Calculated properties

amorphous In-Ga-Zn oxide (In:Ga:Zn = 2:1:1), Zn atom (bonded to 4 O; 3.43 Å from the defect) at interstitial H (charge -1; as H on metal; nearest metals In at 1.8 Å, Ga at 2.4 Å, In at 2.6 Å, In at 3.2 Å and Zn at 3.4 Å); LAK on r2SCAN geometries (remark: such values missed their lab check; a learned potential made the glass; usually not the lowest form at this charge; includes a lasting rearrangement of the glass); QCC C_Q for Zn-67: 27.2 MHz
gas-phase dissociative ionization e⁻ + SnH3(NHMe) → SnH2(NHMe) + H⁺ + 2 e⁻; ωB97M-V//ωB97X-D3(BJ) (remark: not checked against measurements); E_th (thermochemical, 0 K): 16.50 eV
SiMe3(NMe2) adsorbed on GaN(0001), with OH on three in four of the top Ga atoms and H2O on the rest, non-dissociative adsorption, θ = 0.95 nm⁻²; r2SCAN+rVV10 (remark: the slab has an unscreened polarization field; the surface is metastable, as it has a lower form; at best metastable, as a reacted form is lower in r2SCAN+rVV10); shortest hydrogen bond donated by surface O-H groups, H···N distance: 1.93 Å; largest Si-N bond length change upon adsorption: 0.028 Å; largest Si-C bond length change upon adsorption: -0.014 Å; largest C-N bond length change upon adsorption: 0.014 Å
monoclinic HfO2 (space group P21/c), Re on Hf's site; DD-RSH-CAM; nearest-neighbor Re-O distance (charge state 0): 1.94 Å; off-centre displacement of the Re atom at charge 0: 0.24 Å; nearest-neighbor Re-O distance (charge state -1): 2.00 Å; off-centre displacement of the Re atom at charge -1: 0.22 Å; nearest-neighbor Re-O distance (charge state -3): 2.07 Å; off-centre displacement of the Re atom at charge -3: 0.67 Å
low-density a-InGaZnO4 (ρ = 4.75 g/cm³), O atom (bonded to 3 In and 1 Ga; 3.10 Å from the defect) at an O vacancy holding one H (charge +1; as H on metal; the missing O was bonded to 1 In, 1 Ga and 1 Zn; nearest metals In at 2.0 Å, Zn at 2.0 Å, Ga at 3.4 Å, In at 3.6 Å and Zn at 4.1 Å); LAK on r2SCAN geometries (remark: such values missed their lab check; a learned potential made the glass); nuclear quadrupole coupling constant C_Q of ¹⁷O: -3.59 MHz
solid Hf(C5H4SiMe3)(C7H7) (C5H4SiMe3 has SMILES C[Si](C)(C)c1cc[cH-]c1, C7H7 has SMILES C1=CC=C[CH-]C=C1), hypothetical molecular crystal, P21/c, primitive cell containing 4 f.u., structure prototype: the Zr analog; rev-vdW-DF2; mean r(Hf–C): 2.376 Å; minimum intermolecular C–H distance: 2.58 Å; smallest intermolecular H–H separation: 2.21 Å; smallest intermolecular C–C separation: 3.48 Å
tetragonal (P42/nmc) HfO2 with Y on 6.25% of the cation sites and compensating vacancies on 1.56% of the O sites, clamped to the polar phase's (001) plane at -2% biaxial strain, in its own lowest orientation, one quasi-random Hf30Y2O63 cell; r2SCAN+rVV10; V per cation: 32.41 Å³; mean in-plane stress (tensile positive): -7.6 GPa
3C-silicon carbide, point defect C_{Si}, 3C structure, net charge 0, tetrahedral (T_d) configuration; r2SCAN; mean separation of the defect's carbon atom from 4 neighbouring carbon atoms: 1.682 Å; total spin magnetic moment: 0 μ_B
amorphous In-Ga-Zn-O (In:Ga:Zn = 5:1:3), O atom (neighbours Zn at 1.88 Å (which has 3 O), Zn at 2.05 Å (5 O), In at 2.07 Å (4 O); H at 2.26 Å; 2.26 Å from the defect) at an O vacancy holding one H (charge -1; as H on metal; the missing O was bonded to 1 Ga and 2 Zn; nearest metals In at 1.6 Å, In at 1.8 Å, Zn at 1.9 Å, Zn at 3.5 Å and In at 3.6 Å); r2SCAN ΔSCF (remark: not checked against measurements; a learned potential made the glass; it may ionize in a larger cell; metals trap two of the electrons, and in HSE06 such forms are almost never as stable as charge +1; without the cell's charged background, about 0.2 eV higher per unit of positive charge); E_B(O 1s) − ⟨E_B(O 1s, defect-free film)⟩: -1.43 eV
a shorted capacitor of polar (Pca21) Hf0.5Zr0.5O2 (001) between Si-ended MoSi2(001) electrodes, 8 cation planes thick, ordered alloy, tetragonal MoSi2 strained to fit the film, abrupt single-domain model, polarization counted from cubic fluorite, polarized from bottom to top, with one O vacancy in the outermost layer at the top interface, one per 53 Å², neutral cell; r2SCAN+rVV10 (remark: not checked against measurements); relaxed vacancy–Zr nearest-neighbor distance: 1.90 Å; relaxed vacancy–Si nearest-neighbor distance: 2.77 Å; relaxed vacancy–O nearest-neighbor distance: 1.98 Å; relaxed vacancy–Hf nearest-neighbor distance: 2.27 Å
Si(CH3)2(N(CH3)2) adsorbed on the W(110) surface; rev-vdW-DF2 (remark: this method missed its lab check); formation energy w.r.t. CH4(g) + NH3(g) + SiH4(g) + H2(g): -0.22 eV
bare C54-phase TiSi2(001), reaction Hf(NMe2)4 → C8H23HfN4* + H* (by C-H scission; Hf(NMe2)4 = tetrakis(dimethylamido)hafnium) at a full inhibitor layer of butanal (bound by butanal → C4H7O* + H*; 3.8 per nm²), in-plane cell area 1.57 nm²; optB88-vdW//r2SCAN+rVV10 (remark: not checked against measurements; an unconfirmed saddle; the inhibitors move aside, over an unknown barrier; the slab has a lower form); TS energy relative to separated reactants: -0.25 eV; activation energy E_a referenced to the adsorbed state: 1.05 eV; inhibitor-induced shift in transition-state energy (inhibited minus uninhibited surface, each at its best site): 2.06 eV
Be + Rb system (two neutral atoms in free space), lowest electronic state found, interaction energy divided by the bare nuclear Coulomb repulsion; scalar-relativistic r2SCAN (remark: not checked against measurements); screening function φ(2.4 Å): 0.000882; screening function φ(2.6 Å): 0.000481; screening function φ(2.8 Å): 0.000107; screening function φ(3 Å): -0.000224
gaseous Ni(acac)2, 10 Pa in 100 Pa of N2, acac: acetylacetonate; unimolecular rate theory on ωB97M-V//PBE0-D3(BJ) (remark: this method missed its lab check on main-group rates; the fastest channel needs a change of spin, so may be far slower; unsure, as CCSD(T) disagrees; spin-contaminated; a ground state's spin is unsure); log10 of an upper bound on the total one-step unimolecular decomposition rate in s⁻¹ at 100 °C: -16.7; log10 of an upper bound on the total one-step unimolecular decomposition rate in s⁻¹ at 200 °C: -10.3; log10 of an upper bound on the total one-step unimolecular decomposition rate in s⁻¹ at 300 °C: -6.0; log10 of an upper bound on the total one-step unimolecular decomposition rate in s⁻¹ at 400 °C: -3.0; temperature at which the upper bound on the total single-step unimolecular decomposition rate constant reaches 0.01 s⁻¹: 440 °C
oxidative attack of Br2 on the Si–Si bond of Si(SiH3)2(OH)–SiH3 (a cluster representing silicon) in water, concerted oxidation with 3 additional explicit waters, etchant concentration 1 mol L⁻¹; ωB97M-V/SMD//B3LYP-D4 (remark: this method missed its lab check); ΔG‡(25 °C, largest rise from reactants or any earlier minimum): 79.9 kJ/mol; per-bond log10 TST rate (rate in s⁻¹) for 1 M etchant at T = 25 °C: -1.2; log_10 of the per-bond second-order Eyring rate constant (M⁻¹ s⁻¹) at 25 °C in the dilute limit: -1.2
hydrogen-passivated Si(100)-2×1 surface with a single H on every dimer atom, Cl atom (in Cl2HSi; bonded to Si; one of 2 alike) of the adsorbed product of the step Si-H* + SiHCl3 → Si-SiHCl2* + HCl, coverage = 0.85/nm2; HSE06 ΔSCF on r2SCAN+rVV10 geometries (remark: not checked against measurements; the product may have lower forms); ΔE_B(Cl 2p3/2) relative to Si-bonded Cl in SiHCl3 gas: -2.18 eV
the first transition state in the aqueous oxidation of the Si-Sn bond of SiH2(OH)-SnH3 (a cluster model of SiGeSn) by HO2⁻, 3 further explicit waters, etchant at 1 mol/L, multistep oxidation; at this point: Si-O forms; B3LYP-D4/C-PCM; silicon–tin separation along the bond to the leaving group: 2.574 Å; magnitude of the imaginary frequency ν‡: 80 cm^-1; internuclear distance of the nascent Si–O bond: 2.427 Å; bond angle between the attacking and departing groups: 77 deg
Rh_6 on low-temperature (α) cristobalite SiO2(101), 4.9 F·nm⁻², lowest-lying isomer found, unreacted with the support; r2SCAN+rVV10 (remark: this method missed its lab check; rests on an intact structure that is metastable against reacting with the surface); fragmentation energy into adsorbed clusters of 4 and 2 atoms: 4.88 eV; fragmentation energy into adsorbed clusters of 3 and 3 atoms: 5.34 eV
amorphous In-Ga-Zn oxide (In:Ga:Zn = 4:2:3), Ga atom (bonded to 4 O; 3.24 Å from the defect) at interstitial H (charge +1; as a hydroxyl; nearest metals Zn at 2.5 Å, In at 2.6 Å, In at 2.9 Å, In at 3.1 Å and Ga at 3.2 Å); LAK on r2SCAN geometries (remark: such values missed their lab check; a learned potential made the glass); gallium-71 quadrupolar coupling C_Q: 16.1 MHz
fluorinated β-Ga2O3(010), with 2.9 terminal F and 8.7 bridging F per nm², etch step HBr(g) → Br (on 1 Ga) + H (on 1 O) (HBr splitting its H-Br bond, starting over Ga and O), A_cell = 1.37 nm²; r2SCAN+rVV10 (remark: not checked against measurements; the surface is metastable, as it has a lower form); forward barrier from the adsorbed state: 0.47 eV; barrier height relative to the separated reactants: -0.30 eV; reverse activation barrier: 0.55 eV
bimolecular gas-phase abstraction step H + AlF3 → AlF2 + HF; ωB97M-V//ωB97X-D3(BJ) (remark: this method missed its lab check on activation energies; the saddle lies below the separated products); doublet TS enthalpy relative to isolated reactants (T = 298 K): 78.6 kJ/mol
amorphous In-Ga-Zn-O (In:Ga:Zn = 3:1:1), In atom (bonded to 6 O; 3.24 Å from the defect) at an O vacancy (charge 0; the missing O was bonded to 3 In; nearest metals In at 1.7 Å, In at 1.8 Å, In at 2.2 Å, In at 3.2 Å and Ga at 3.6 Å); r2SCAN (remark: such values missed their lab check, which had only other elements; a learned potential made the glass); ¹¹⁵In nuclear quadrupole coupling constant (C_Q): 207 MHz; asymmetry η_Q of the quadrupole coupling tensor: 0.47
Cl atom transfer from adsorbed RuCl(CO) to the Al-terminated RuAl(100) surface, leaving Ru(CO)*; RPBE//rev-vdW-DF2 (remark: this method puts whole depositions too far uphill); reaction energy for separately adsorbed reactants and products: -0.30 eV
tetragonal (P42/nmc) HfO2 with Nd on 6.25% of the cation sites and compensating vacancies on 1.56% of the O sites, stress-free, one quasi-random Hf30Nd2O63 cell; r2SCAN+rVV10 (remark: the tetragonal cell is distorted, and is tetragonal only on average); average Born effective charge of Nd: 4.12 e; average Born effective charge of Hf: 5.23 e; average Born effective charge of O: -2.62 e
diamond (carbon), point defect Y_{C}, ground-state structure at each charge state q; DD-r2SCAN; Ω_rel for q = -1 with E_F at the valence-band maximum: 17.4 Å³; relaxation volume ΔV_rel of the -1 charge state, Fermi energy at the conduction band edge: 16.6 Å³; ∂E^f/∂ε_biax, (001) plane, tensile ε > 0, q = -1, E_F = VBM: -912 meV/%; dE^f/dε under [110] uniaxial tension, charge state -1, E_F = E_V: -451 meV/%
Sc6Pb5 (space group Ibam), r2SCAN structure, axes c < a < b; HSE06 + Boltzmann transport with a constant relaxation time (remark: the same calculation in r2SCAN missed its lab check on Hall coefficients for a constant mean free path; a component's sign depends on the scattering that is assumed); normal Hall coefficient at 295 K (low field along a, negative for n-type conduction): 16.7 ×10⁻¹⁰ m³/C; ordinary Hall coefficient for B ∥ b and ω_cτ ≪ 1 at 295 K (R_H < 0 for electrons): 16.1 ×10⁻¹⁰ m³/C; normal Hall coefficient at 295 K in a weak magnetic field parallel to c (negative for n-type conduction): -0.941 ×10⁻¹⁰ m³/C; direction-averaged ordinary low-field Hall coefficient R_H at 295 K (negative for electrons): 10.6 ×10⁻¹⁰ m³/C
ZnO (P63mc) with Zr on 1.39% of the Zn sites (5.9×10²⁰ cm⁻³), periodic array of neutral dopants, at the undoped r2SCAN lattice, no spin-orbit coupling; TASK on r2SCAN geometries (remark: not checked against measurements); band velocity at E_F normalised to the undoped value after correction for band folding by the dopant array: 0.99; spectral weight of the band crossing E_F after unfolding: 98 %; Zr-projected weight of the band at E_F: 0.5 %; Fermi-surface band character from the original atom on the dopant site, before substitution: 0.6 %
clean NiSi(010) surface (indexed in Pnma with b as the shortest axis), Cl atom (bonded to Si of the surface; one of 2 alike) of reacted Si2Cl6 (split into Cl4Si2 (on Ni and Si) and 2 × Cl (on Si)), coverage = 0.89/nm2; r2SCAN on r2SCAN+rVV10 geometries (remark: the thin slab distorts; the surface is metastable, as it has a lower form; other products may be lower); net Bader charge of the chlorine atom in the ground state: -0.74 e; QTAIM charge of Cl in the presence of the core hole, including the hole's charge: -0.10 e; Bader electrons gained by the adsorbate upon core-hole creation (overestimates the charge transfer): 0.52; spread of the Cl 2p3/2 initial-state shifts across like atoms (highest minus lowest): 0.13 eV
amorphous In-Ga-Zn oxide (In:Ga:Zn = 1:4:1), O vacancy (charge +1; the missing O was bonded to 3 Ga; nearest metals Ga at 1.6 Å, Ga at 1.8 Å, Ga at 2.4 Å, Ga at 3.6 Å and Ga at 3.7 Å); HSE06 on r2SCAN geometries (remark: not checked against measurements; a learned potential made the glass; this form is never the stable one in HSE06); standard deviation of the full EPR spectrum due to In, Ga and H hyperfine splittings: 62.8 mT; rms EPR linewidth ΔB_rms (whole pattern, In, Ga and H hyperfine structure, top-contributing nucleus left out): 32.0 mT; spin delocalization (participation ratio, fraction of the ~170-atom cell): 0.038
reaction Sn(OH)3-OSn(OH)2CH3 + H3PO4 (aqueous Sn–O cleavage, tin-oxo resist cluster model), with 3 more explicit water molecules and 1 mol dm⁻³ etchant, entering group attaches to the metal first, not the most favourable route found; PBE0-D3(BJ)/SMD//B3LYP-D4 (remark: this method missed its lab check; rough, as a constrained structure stands in for a saddle; the metal has fewer neighbors than in many solids, so may react far more easily than its film; the metal may hold too few waters; ωB97M-V's barriers on metals are below measured ones; forms with a further bridge, which can be much lower, were left out); ΔG‡(25 °C, largest rise from reactants or any earlier minimum): 45.6 kJ/mol
(110) slab in vacuum with 5 cation layers cleaved from bulk α-PbO2-type SnO2 (space group Pbcn), indices defined for lattice constants 4.7, 5.7, 5.2 Å, nothing adsorbed; r2SCAN+rVV10 (remark: not checked against measurements); avg. cation Bader charge, cation layer no. 1 from surface, avg. of both faces: 2.52 e; avg. cation Bader charge, cation layer no. 2 from surface, avg. of both faces: 2.60 e; avg. cation Bader charge, cation layer no. 3 from surface, avg. of both faces: 2.60 e
initially clean rutile TiO2(110) with 5.2 O atoms per nm² each replaced by 2 Br atoms, 1.15 nm² slab cell; r2SCAN+rVV10 (remark: a rebuilt layer, which a real surface needn't reach; from a provisional projection; sensitive to the slab's thickness); pre-modification ⟨ICOHP(Ti–O)⟩ over unbroken backbonds of outward-displaced surface Ti coordinated by 3 added Br: -3.47 eV; mean ICOHP of unbroken Ti–O backbonds after surface modification (lifted surface Ti bound to 3 added Br): -6.65 eV